Calculated properties

[BLYP] V3Mn2Al2 [R-3m] (remark: doubtful): electronic DOS in a window of about ±0.4 eV centered on the Fermi energy = 0.837 states/eV per atom, spin polarization near the Fermi level = -21.50 %, highest spin moment of any atom = 1.282 Bohr magnetons
[hybrid DFT (HSE06)] Pb3CdSn2Te6 [Pm], neutral missing Te atom (next to 2 Cd, 2 Pb and 2 Sn), 24 atoms/cell: electronic DOS in a window of about ±0.4 eV centered on the Fermi energy = 0.161 states/eV per atom
[hybrid DFT (HSE06)] CaTi2Ir3 [P4/mmm] (remark: doubtful): electronic DOS in a window of about ±0.4 eV centered on the Fermi energy = 0.361 states/eV per atom
[DFT (PBEsol)] Hf3SnN2 [P63/mmc], neutral N vacancy, 36-atom cell: electronic DOS in a window of about ±0.4 eV centered on the Fermi energy = 0.330 states/eV per atom
[DFT (r2SCAN)] Ti6PtNiSi8 [Pm]: electronic DOS in a window of about ±0.4 eV centered on the Fermi energy = 0.553 states/eV per atom
[OFR2] Ba3Sc2NbO9 [P-3m1]: electronic DOS in a window of about ±0.4 eV centered on the Fermi energy = 0.553 states/eV per atom
[optB88-vdW] CaLa3Te4 [Cmmm], neutral missing Te atom (next to 1 Ca and 5 La), 32 atoms/cell: electronic DOS in a window of about ±0.4 eV centered on the Fermi energy = 0.559 states/eV per atom
[r2SCAN+D3(BJ)-ATM] LaScI2Br2 [Pm]: electronic DOS in a window of about ±0.4 eV centered on the Fermi energy = 0.654 states/eV per atom, mixing enthalpy with respect to P21/m ScIBr and P21/m LaIBr = 17.72 meV atom⁻¹
[r2SCAN+SOC] Pt3B [P222_1]: electronic DOS in a window of about ±0.4 eV centered on the Fermi energy = 0.461 states/eV per atom
[mTASK] In3GaP2Sb2 [R3m]: electronic DOS in a window of about ±0.4 eV centered on the Fermi energy = 0.017 states/eV per atom
[DFT (PBEsol)] Fe3ZnSb8 [P2/m], Si atom occupying a Sb lattice site (site 2 of 4), substituted fraction x = 1/16: electronic DOS in a window of about ±0.4 eV centered on the Fermi energy = 0.559 states/eV per atom, spin polarization near the Fermi level = -8.40 %, net magnetic moment of the simulation cell (spin only) = 3.572 Bohr magnetons, highest spin moment of any atom = 0.774 Bohr magnetons
[hybrid DFT (HSE06)] Sr2Cu3O5 [Cmmm]: electronic DOS in a window of about ±0.4 eV centered on the Fermi energy = 0.154 states/eV per atom
[HISS] Zr4AuSnC2 [P-6m2], neutral C interstitial, 32 atoms/cell: electronic DOS in a window of about ±0.4 eV centered on the Fermi energy = 0.354 states/eV per atom
[GFN1-xTB (tight binding)] 2H-niobium disulphide [P6_3/mmc], C atom occupying a S lattice site, substituted fraction x = 1/16 (remark: doubtful: it relaxed to a cell whose proportions differ from the given one's by over 8%): electronic DOS in a window of about ±0.4 eV centered on the Fermi energy = 0.876 states/eV per atom
[optB86b-vdW] Y2NiZn7 [P-4m2], neutral missing Zn atom (site 5 of 5), 30 atoms/cell: electronic DOS in a window of about ±0.4 eV centered on the Fermi energy = 0.611 states/eV per atom
[hybrid DFT (HSE06)] Ta3W5 [Im-3m], Nb atom occupying a Ta lattice site, substituted fraction x = 1/12: electronic DOS in a window of about ±0.4 eV centered on the Fermi energy = 0.469 states/eV per atom